Calculated properties

NpO(SO4) (C2/c)
functional: r2SCAN
net spin moment: 0.43 Bohr magnetons per atom

CePdGa5 (P4/mmm)
functional: r2SCAN
net spin moment: 0.00 Bohr magnetons per atom